{"formula": "a single Rh adatom on Si(100)-(2×1), with one H on each dimer atom", "xc": "r2SCAN+rVV10", "remark": "this method missed its lab check on metal adatoms; the adatom is metastable, as it's lower once it enters or rearranges the surface; it lies within the top layers, so is no ordinary adatom", "adsorption energy from the free atom (negative if bound) [eV]": -4.619}
{"formula": "hydroxylated α-Al2O3(0001), with 15.3 bridging OH per nm²", "case": "band of the symmetric Hf-O stretch of O bonded to two Al and Hf (mixed with the skeletal bend at Al bonded to six O; bend of OH bonded to two Al and Hf; one mode per cell) at the reacting site before the step O-H* + (O)2HfCl2* → (O)3HfCl* + HCl (earlier: HfCl4 binds at O-H and loses Cl as HCl, then the grafted group loses Cl as HCl to another O-H), 1.4 nm² cell", "xc": "rev-vdW-DF2", "remark": "not checked against measurements", "infrared intensity (per cell, field normal to the surface) [km/mol]": 34}
{"formula": "4H-SiC", "sg": "P63mc", "case": "Cl on C's site next to N on C's site, 4H polytype, charge +1, spin 1/2, on the hexagonal site of C and the hexagonal site of C, about C1 symmetry, nucleus: Cl with 3 Si at 2.21 to 2.43 Å, part of the defect, 2.43 Å from the atom with the most spin", "xc": "HSE", "remark": "the isotropic part lacks core polarization; in a test radical the isotropic part was over 25% off the all-electron value", "principal ³⁵Cl hyperfine value (smallest in size) [MHz]": 47.0, "principal ³⁵Cl hyperfine value (middle in size) [MHz]": 48.3, "principal ³⁵Cl hyperfine value (largest in size) [MHz]": 53.6}
{"formula": "slab model of the orthorhombic Pca21 Hf0.5Zr0.5O2 (010) surface (free-standing, 6 cation layers)", "case": "polar axis c, Hf and Zr in alternate planes, 2×1 cell, bare, doped with 2 La for Hf and 1 O vacancy per 53 Å² cell, dopants in the outermost cation layer", "xc": "PBEsol on r2SCAN+rVV10 geometries", "remark": "the same calculation in r2SCAN+rVV10 missed its lab check; includes a lasting rearrangement of the host; the doped film is only metastable with the dopants in the middle", "segregation energy from the film's middle (negative if favorable) [eV per La]": -0.515}
{"formula": "interstitial O atom in the vicinity of the a-HfO2/a-In2O3 interface", "case": "3.1 Å into the amorphous HfO2 from interface 1, bonded to 3 Hf at charge 0, bonded to 3 Hf at charge -2, Fermi level at the VBM of amorphous In2O3, against O2 molecules", "xc": "HISS", "remark": "one site in one model; includes a wider rearrangement of the stack; the defect moves or rebonds away from this site; not converged with the cell's size; its depth differs with its charge; not checked against measurements", "formation energy (charge -2) [eV]": 3.32}
{"formula": "homogeneous gas reaction in which SiH3OCH3 and AlH3 swap ligands to yield SiH4 and AlH2(CH3O)", "xc": "ωB97X-D3(BJ)", "activation entropy at 298 K and 1 bar (from separated reactants, singlet path) [J/(mol K)]": -152.2, "zero-point contribution to the activation enthalpy (from separated reactants, singlet path) [kJ/mol]": 12.7}
{"formula": "I loss from SiH2I2* to give SiH2I* and I* on the Si-terminated (112) facet of tetragonal-phase MoSi2 already covered by 5.6 I adatoms per nm²", "case": "cell cross-section 1.24 nm^2", "xc": "rev-vdW-DF2", "remark": "the barrier may be far too high, as the path may not begin at the reactant's lowest pose; the surface itself rearranges; the layer rearranges into a higher form than its reference, and a lower one may exist; the search may have missed a lower arrangement of the layer", "Si-I distance in the transition state (breaking bond) [Å]": 3.05, "magnitude of the transition state's imaginary frequency (rigid slab) [cm-1]": 92, "net Bader charge on the adsorbate in the transition state [e]": -0.24, "zero-point correction to the forward barrier [eV]": -0.05}
{"formula": "the reaction SiHCl3* → SiHCl2* + Cl* on Ni/Si-terminated NiSi(111) precovered with 2.6 PF3 per nm²", "case": "1.16 nm² cell", "xc": "rev-vdW-DF2", "remark": "this method missed its lab check on clean surfaces' barriers; the layer rearranges into a higher form than its reference, and a lower one may exist; the saddle is mainly another motion than the bond's breaking; it binds differently on the clean surface", "energy of the transition state less that on the clean surface, both relative to the gas [eV]": 0.04}
{"formula": "Be-doped InSb (F-43m, 2.3×10²⁰ cm⁻³, 1.56% of In sites substituted)", "case": "neutral dopants in a periodic supercell, lattice constants fixed at the undoped r2SCAN+rVV10 values, without SOC", "xc": "LAK on r2SCAN geometries", "remark": "not checked against measurements", "dopant scattering potential for holes (rms matrix element times cell volume, between states 0.42 Å⁻¹ apart and 0.18 eV from the band edge) [eV Å³]": 21}
{"formula": "Ge(001)-(2×1):H surface, apart from the reacting sites", "case": "reaction SiH2Cl2(g) → SiH2Cl* + Cl* (dissociative adsorption; SiH2Cl goes to the Ge atom and Cl to the B atom) at the two atoms of one dimer (bare Ge and bare B), periodic surface cell, 2.56 nm²", "xc": "r2SCAN+rVV10", "remark": "its electronic state is in doubt", "zero-point correction to the reaction energy (from the separated reactants to the product) [eV]": 0.00}
{"formula": "amorphous In-Ga-Zn oxide (In:Ga:Zn = 2:3:1)", "case": "O atom (bonded to 3 Ga at 1.83 to 1.89 Å), defect-free, quenched sample 8", "xc": "r²SCAN", "remark": "such values missed their lab check; a learned potential made the glass", "quadrupole coupling C_Q of ¹⁷O [MHz]": 5.81, "field-gradient asymmetry η": 0.29}
{"formula": "amorphous indium-gallium oxide (2:1 In:Ga)", "case": "In atom (bonded to 5 O at 2.07 to 2.23 Å), quenched structure 8, no defects", "xc": "HSE06 on r2SCAN geometries", "remark": "such values missed their lab check, which had only other elements; a learned potential made the glass; the sign means little, as η is near 1", "quadrupole coupling C_Q of ¹¹⁵In [MHz]": 154}
{"formula": "substitutional Cu on the Ta site in amorphous Ta50Si20N30", "case": "averaged over the different sites", "xc": "PBEsol on r2SCAN geometries", "remark": "not checked against measurements; a learned potential made the glass; only 1 site gave a value; sites were chosen for an easy hop of the host's atom", "binding energy to a neighbouring Ta vacancy (positive if they attract) [eV]": -0.49}
{"formula": "amorphous indium-zinc oxide (1:1 In:Zn)", "case": "O atom (bonded to 4 In; 2.80 Å from the defect) at an O vacancy holding two H (charge +2; as one H on metal and a hydroxyl; the missing O was bonded to 2 In and 2 Zn; nearest metals Zn at 1.9 Å, In at 2.1 Å, Zn at 2.6 Å, In at 3.0 Å and In at 3.6 Å)", "xc": "HSE06 on r2SCAN geometries", "remark": "such values missed their lab check; a learned potential made the glass", "quadrupole coupling C_Q of ¹⁷O [MHz]": 1.89}
{"formula": "oxygen vacancy in 3:1:2 amorphous In-Mg-Zn oxide (In:Mg:Zn cation ratio)", "case": "mean value over the sites", "xc": "DD-PBE0 + transition-state theory with r2SCAN prefactors", "remark": "a learned potential made the glass; not checked against measurements; only 5 of 12 sites gave a value; in r2SCAN it would probably ionise first at most sites; a larger cell would probably lower r2SCAN's barrier at most sites", "log10 of the lowest-barrier hop's rate per second (charge 0, the vacancy moves, at 100 °C)": -5.8, "log10 of the lowest-barrier hop's rate per second (charge 0, the vacancy moves, at 250 °C)": -0.4, "log10 of the lowest-barrier hop's rate per second (charge 0, the vacancy moves, at 400 °C)": 2.6}
{"formula": "protonolysis channel of the gas-phase HfI4 + (CH3)2NNH2 reaction leading to Hf(CH3N(CH3)NH)I3 + HI", "xc": "ωB97X-D3(BJ)", "reaction entropy at 298 K and 1 bar [J/(mol K)]": -15.9, "zero-point contribution to the reaction enthalpy [kJ/mol]": -14.5}
{"formula": "wurtzite AlN", "sg": "P63mc", "case": "interstitial Fe, charge +3, 1 unpaired electron, no free-carrier scattering, 1e20 defects/cm³, averaged over directions", "xc": "HSE06 (partly with r2SCAN force constants) + T-matrix and Boltzmann transport", "remark": "the same calculation in r2SCAN missed its lab check on dopants that give free carriers; the defect's scattering is probably a little low; leaves out scattering by the defect's spin or reorientation", "lattice thermal conductivity at 200 K [W/(m K)]": 228, "lattice thermal conductivity at 400 K [W/(m K)]": 117, "lattice thermal conductivity at 600 K [W/(m K)]": 83.1}
{"formula": "bare Al(111) surface", "case": "reaction Mo(CO)6 → Mo(CO)5* + CO* (dissociative adsorption), periodic surface cell, 1.10 nm²", "xc": "RPBE//r2SCAN+rVV10", "remark": "r2SCAN+rVV10 missed its lab check on barriers", "reverse barrier (largest rise from a minimum to a saddle) [eV]": 0.94}
{"formula": "amorphous In-Ga-Zn-O (In:Ga:Zn = 4:1:1)", "case": "O atom (bonded to 3 In and 1 Zn at 1.97 to 2.31 Å), quenched structure 5, no defects", "xc": "r²SCAN", "remark": "such values missed their lab check; a learned potential made the glass", "quadrupole coupling C_Q of ¹⁷O [MHz]": -0.91, "field-gradient asymmetry η": 0.78}
{"formula": "alpha-quartz silica", "sg": "P3221, trigonal", "case": "B–Li complex (B_Si–Li_i), charge +1, spin 1/2, about C1 symmetry, nucleus: O with 2 Si at 1.60 to 1.63 Å, 2.51 Å from the atom with the most spin", "xc": "PBEsol on HSE06 geometries", "isotropic ¹⁷O hyperfine coupling a [MHz]": -1.83, "axial ¹⁷O hyperfine coupling b (A∥ = a + 2b) [MHz]": -19.6, "quadrupole coupling eQVzz/h of ¹⁷O [MHz]": -4.51, "net spin on the atom (in its Voronoi cell) [electrons]": 0.116}
{"formula": "reaction Mo((CH3)3CNH)((CH3)3CN)N* + H* → Mo((CH3)3CN)N* + (CH3)3CNH2* on Mo/N-terminated β-Mo2N(001)", "xc": "RPBE//rev-vdW-DF2", "remark": "this method puts whole depositions too far uphill; the program warned about an electronic state", "reaction energy (each species adsorbed separately) [eV]": 0.58}
{"formula": "amorphous In-Ga oxide (In:Ga = 1:2)", "case": "O atom (bonded to 3 Ga; 2.58 Å from the defect) at interstitial H (charge -1; as H on metal; nearest metals Ga at 1.5 Å, Ga at 2.5 Å, Ga at 3.0 Å, Ga at 3.1 Å and Ga at 3.3 Å)", "xc": "LAK on r2SCAN geometries", "remark": "such values missed their lab check; a learned potential made the glass; usually not the lowest form at this charge", "quadrupole coupling C_Q of ¹⁷O [MHz]": 5.47}
{"formula": "zinc blende aluminum arsenide", "sg": "F-43m, cubic", "case": "As vacancy defect, spin-polarized, total moment 0 μB at charge state +1 and 1 μB at charge state 0", "xc": "HISS", "remark": "one charge is never the lowest (negative U); the carrier changes its orbital on the way; such barriers missed their lab check, and real ones can be far lower", "Marcus capture barrier (electron capture at charge +1) [eV]": 0.01, "Marcus capture barrier (hole capture at charge 0) [eV]": 0.54}
{"formula": "amorphous gallium-zinc oxide (1:2 Ga:Zn)", "case": "O atom (bonded to 2 Ga and 1 Zn at 1.85 to 1.99 Å), quenched structure 7, no defects", "xc": "HSE06 on r2SCAN geometries", "remark": "such values missed their lab check; a learned potential made the glass", "quadrupole coupling C_Q of ¹⁷O [MHz]": 5.90}
{"formula": "amorphous InGaZnO4 (cooled at 270 K/ps)", "case": "In atom (neighbours O at 2.06, 2.08, 2.12, 2.22, 2.41 and 2.44 Å; nearest metal Zn at 2.99 Å; 5.47 Å from the defect) at an O vacancy holding one H (charge 0; as H on metal; the missing O was bonded to 1 In, 1 Ga and 1 Zn; nearest metals Ga at 1.3 Å, Zn at 2.2 Å, In at 2.3 Å, In at 3.1 Å and Ga at 3.5 Å)", "xc": "LAK on r2SCAN geometries", "remark": "a learned potential made the glass; it may ionize in a larger cell; this form is never the stable one in HSE06", "net s spin on the atom (in its PAW sphere) [electrons]": 0.002, "net p spin on the atom (in its PAW sphere) [electrons]": 0.000, "net d spin on the atom (in its PAW sphere) [electrons]": 0.000}
{"formula": "m-hafnium oxide", "case": "Al–Cu complex (Al_Hf–Cu_i), charge +1, spin 1/2, about C1 symmetry, nucleus: O with 1 Al at 1.92 Å, 1 Cu at 1.95 Å and 2 Hf at 2.17 to 2.22 Å, 1.95 Å from the atom with the most spin", "xc": "PBEsol on HSE06 geometries", "isotropic ¹⁷O hyperfine coupling a [MHz]": -36.1, "axial ¹⁷O hyperfine coupling b (A∥ = a + 2b) [MHz]": -18.1, "quadrupole coupling eQVzz/h of ¹⁷O [MHz]": 3.51, "net spin on the atom (in its Voronoi cell) [electrons]": 0.108}
{"formula": "bare Cu2O(111)", "case": "reaction CuCl(py)* + pyridine(g) → CuCl(py)2* (py = pyridine) at a top Cu atom (originally bonded to 1 O), 1.24 nm² cell", "xc": "rev-vdW-DF2//r2SCAN+rVV10", "remark": "not checked against measurements; another spin state is close in energy; crowded by its periodic images; its electronic state is in doubt", "reaction energy of the ligand's uptake [eV]": -1.00}
{"formula": "a Ga vacancy near the interface of Al2O3 on In0.5Ga0.5As(110)", "case": "1.0 Å into the In0.5Ga0.5As from interface 1, the upper (110) face of In0.5Ga0.5As against Al2O3, at a site bonded to 3 As + 1 O", "xc": "HSE", "remark": "one site in one model", "net spin moment (charge state -3) [μB]": 0.00, "shortest distance across the vacancy, O-As (charge state -3) [Å]": 3.12}
{"formula": "Si0.5Ge0.5(100)-(2×1):Cl with one Cl per dimer atom", "case": "C atom (bonded to H and 2 C; one of 3 alike) of intact adsorbed pyridine, surface concentration Γ = 0.82 nm⁻²", "xc": "r2SCAN ΔSCF on r2SCAN+rVV10 geometries", "remark": "not checked against measurements; one random arrangement of the alloy; a bond of the surface opens; less sure, as electrons probably drifted into a level that the hole pulls down", "core-level C 1s binding-energy shift (relative to C bonded to H and 2 C in gaseous pyridine, a mean over 3 such atoms) [eV]": 0.52, "final-state (screening) part of the C 1s shift (relative to C bonded to H and 2 C in gaseous pyridine, a mean over 3 such atoms) [eV]": -1.69}
{"formula": "ordered In0.125Al0.875N", "sg": "Cm, monoclinic", "case": "Au-for-In substitution, ordered alloy", "xc": "r2SCAN with HSE06 band edges", "lowest stable charge [e]": -2}
{"formula": "hydrogen-free a-SiOC containing 9 at.% carbon (Si42C10O64 cell)", "case": "reaction Si-C + HBr → Si-Br + H-C of one molecule with one Si-C bond, one site selected for low TS energy, d(Si–C) = 1.97 Å, attacked Si with 2 O and 2 C neighbors, leaving C with 4 Si, ∠Si–C–Si = 84°, 104°, 129° from the attacked bond", "xc": "r2SCAN on r2SCAN+rVV10 geometries", "remark": "barely checked against measurements; the glass is a bond-switching model; probably about 0.2 eV too low, to judge by coupled cluster on molecules", "transition-state energy (relative to the free gas and the empty glass) [eV]": 1.43, "activation barrier (from the molecule's lowest state beside the bond) [eV]": 1.38}
{"formula": "an O vacancy holding one H in amorphous Ga2O3", "case": "mean over sites", "xc": "HISS + transition-state theory with r2SCAN prefactors", "remark": "a learned potential made the glass; not checked against measurements", "log10 of the lowest-barrier hop's rate per second (charge +1, H moves among the metals, at 400 °C)": 0.4}